Calculated properties

Q: What does r2SCAN+rVV10 give for CoSbTe [Pmn2_1, no. 31]?
A: The occupied Co d-band center is -2.14 eV.